Computed values

O3-CrKS2, K-site Sr, on 1 of 7 sublattice sites; LDA+U; net spin magnetic moment per cell 22 Bohr magnetons; largest on-site spin moment 3.314 Bohr magnetons
Sn4S5Se3 (No. 156), Sn-site Ta (site 2 of 4), Ta doping level: 25%; MS2 (remark: doubtful: the moment doesn't fit the electron count, so bands are partly filled on this k-mesh); net spin magnetic moment per cell 0.627 Bohr magnetons; largest on-site spin moment 0.427 Bohr magnetons
MoWO6 (No. 99), W-site Ta, on 1 of 4 sublattice sites; DFT-PBE (remark: doubtful); net spin magnetic moment per cell 0.132 Bohr magnetons; largest on-site spin moment 0.010 Bohr magnetons
Pb4SnS3Te2 (No. 8), neutral Pb-site vacancy (site 2 of 4), supercell size: 30 atoms; DFT (LDA); net spin magnetic moment per cell 0.000 Bohr magnetons; largest on-site spin moment 0.000 Bohr magnetons
Ge3Si3N8 (No. 5), Ge-site Nb (site 1 of 2), on 1 of 6 sublattice sites; DFT-PBEsol; net spin magnetic moment per cell 1 Bohr magnetons; largest on-site spin moment 0.608 Bohr magnetons
PtPdCs4C4 (No. 164), Pd-site Ag, on 1 of 4 sublattice sites; hybrid DFT (HSE06) (remark: doubtful); net spin magnetic moment per cell 1 Bohr magnetons
Ga8Te2Se3S3 (No. 156), Ga-site Fe (site 2 of 8), on 1 of 24 sublattice sites; PBE+D3(BJ) (remark: doubtful: the moment doesn't fit the electron count, so bands are partly filled on this k-mesh); net spin magnetic moment per cell 3.915 Bohr magnetons; largest on-site spin moment 2.892 Bohr magnetons
MoS2, S-site Cl in a sheet, Cl doping level: 12.5%; WC (remark: doubtful); net spin magnetic moment per cell 0.393 Bohr magnetons; largest on-site spin moment 0.100 Bohr magnetons
CuNaSe (No. 67), Se-site Sb, 12.5% Sb-doped, under +0.8% (110) epitaxial strain; DFT-PBE (remark: doubtful); net spin magnetic moment per cell 0.196 Bohr magnetons; largest on-site spin moment 0.024 Bohr magnetons
PtNa2O3 (No. 70), Pt-site Al, on 1 of 4 sublattice sites; DFT-PBE (remark: doubtful); net spin magnetic moment per cell 0.956 Bohr magnetons
B20 RuSi, neutral Si on the Ru site, supercell size: 32 atoms; DFT-PBE (remark: doubtful); net spin magnetic moment per cell 0.449 Bohr magnetons; largest on-site spin moment 0.046 Bohr magnetons
In2SeS (P-6m2), Sb substituting for Se, 25% Sb; PBEsol+D3(BJ) (remark: doubtful); net spin magnetic moment per cell 0.306 Bohr magnetons; largest on-site spin moment 0.110 Bohr magnetons
Co2GeSi (No. 4), neutral Co on the Si site (next to 7 Co, 3 Ge and 3 Si), supercell size: 32 atoms; DFT-PBEsol (remark: doubtful: the moment doesn't fit the electron count, so bands are partly filled on this k-mesh); net spin magnetic moment per cell 4.198 Bohr magnetons; largest on-site spin moment 1.735 Bohr magnetons
CaSeO4 (No. 88), O-site F, on 1 of 16 sublattice sites; DFT-PBE; net spin magnetic moment per cell 1 Bohr magnetons; largest on-site spin moment 0.220 Bohr magnetons
Ga4CdMgO8 (No. 216), neutral Cd on the Ga site, supercell size: 28 atoms; DFT (LDA) (remark: doubtful); net spin magnetic moment per cell 0.489 Bohr magnetons; largest on-site spin moment 0.076 Bohr magnetons
ScNaNCl (No. 160), neutral N-site vacancy, supercell size: 52 atoms; DFT-PBEsol; net spin magnetic moment per cell 1 Bohr magnetons; largest on-site spin moment 0.084 Bohr magnetons